Within r2SCAN, the (100) surface of CaPdAgSi2 [I-4m2] (8.4 Å film) is found to have a mean distance to the closest neighbouring atom of 2.528 Å, a slab thickness between the outermost nuclei of 6.647 Å and a minimum distance between any two atoms of 2.313 Å.

Within PBEsol, a (010)-oriented slab of silver(II) fluoride (about 11 Å thick, with I for the outermost F) is found to have a mean distance to the closest neighbouring atom of 2.230 Å, a geometric thickness (center to center of the outermost atoms) of 12.36 Å and a distance from a substituted site to the nearest host atom in the film of 2.620 Å.

Within r2SCAN, a monoclinic Al3GaN2P2(010) slab [Cm, #8] (8.6 Å film) is found to have a mean distance to the closest neighbouring atom of 1.983 Å, a slab thickness between the outermost nuclei of 8.026 Å and a minimum distance between any two atoms of 1.798 Å.

Within r2SCAN, the (100) surface of FePtNi2 [I-4m2] (7.3 Å film) is found to have a mean distance to the closest neighbouring atom of 2.503 Å, a slab thickness between the outermost nuclei of 5.511 Å and a minimum distance between any two atoms of 2.475 Å.

Within r2SCAN, a tetragonal ZnNiRhTa(100) slab [I-4m2, #119] (5.8 Å film) is found to have a mean distance to the closest neighbouring atom of 2.565 Å, a slab thickness between the outermost nuclei of 4.189 Å and a minimum distance between any two atoms of 2.476 Å.

a trigonal CdTlSbBr6(11-20) slab [P312, #149] (7.1 Å film) was studied in HSE06, where its mean distance to the closest neighbouring atom equals 2.643 Å, its slab thickness between the outermost nuclei equals 6.495 Å and its minimum distance between any two atoms equals 2.538 Å.

a tetragonal Ga4Mn2Y(101) slab [I4/mmm, #139] (4.0 Å film) was studied in r2SCAN, where its mean distance to the closest neighbouring atom equals 2.607 Å, its slab thickness between the outermost nuclei equals 2.492 Å and its minimum distance between any two atoms equals 2.466 Å.

a trigonal NiPd2Sc3(10-10) slab [P-3m1, #164] (11.8 Å film) was studied in r2SCAN, where its mean distance to the closest neighbouring atom equals 2.675 Å, its slab thickness between the outermost nuclei equals 10.53 Å and its minimum distance between any two atoms equals 2.503 Å.

a hexagonal PtLaAs(11-20) slab [P-6m2, #187] (8.7 Å film) was studied in r2SCAN, where its mean distance to the closest neighbouring atom equals 2.666 Å, its slab thickness between the outermost nuclei equals 6.845 Å and its minimum distance between any two atoms equals 2.480 Å.

Within PBEsol, a (10-11)-oriented slab of magnesium diboride (about 11 Å thick, with Al for the outermost Mg) is found to have a mean distance to the closest neighbouring atom of 1.936 Å, a geometric thickness (center to center of the outermost atoms) of 8.751 Å and a distance from a substituted site to the nearest host atom in the film of 2.298 Å.

The (110) surface of CrIrAl2 [Fm-3m] (6.4 Å film) was studied in PBEsol, where its mean distance to the closest neighbouring atom equals 2.554 Å, its slab thickness between the outermost nuclei equals 4.467 Å and its minimum distance between any two atoms equals 2.501 Å.

a tetragonal Co5GeSi4(110) slab [P4/m, #83] (18.1 Å film) was studied in r2SCAN, where its mean distance to the closest neighbouring atom equals 2.292 Å, its slab thickness between the outermost nuclei equals 17.68 Å and its minimum distance between any two atoms equals 2.245 Å.

A (110)-oriented slab of GaCoGe (about 10 Å thick (on the ordered crystal's own axes), with Fe for the outermost Co) was studied in PBEsol, where its mean distance to the closest neighbouring atom equals 2.403 Å, its geometric thickness (center to center of the outermost atoms) equals 7.986 Å and its distance from a substituted site to the nearest host atom in the film equals 2.392 Å.

A 2D sheet of orthorhombic CoSeBr [Pmmn, #59] (1 layer) was studied in r2SCAN+rVV10, where its mean distance to the closest neighbouring atom equals 2.360 Å, its geometric thickness (center to center of the outermost atoms) equals 5.452 Å, its cell length a equals 3.460 Å and its lattice parameter b equals 4.694 Å.

Within r2SCAN, a monoclinic CuRbO2(100) slab [C2/c, #15] (6.4 Å film) is found to have a mean distance to the closest neighbouring atom of 2.075 Å, a slab thickness between the outermost nuclei of 4.484 Å and a minimum distance between any two atoms of 1.818 Å.

Within r2SCAN, a rhombohedral Bi6AuPd3Sb2(0001) slab [R-3, #148] (11.9 Å film) is found to have a mean distance to the closest neighbouring atom of 2.779 Å, a slab thickness between the outermost nuclei of 10.67 Å and a minimum distance between any two atoms of 2.736 Å.